Computed values

With MS2, we obtain for a sheet of NbO2 (+1% biaxial strain in its plane) an electronic density of states near the Fermi level (within about 0.2 eV) of 0.757 states/eV per atom, an elastic strain energy of 4.167 meV atom⁻¹ and an average in-plane stress σ2D (+ tensile, − compressive) of 2.843 N/m.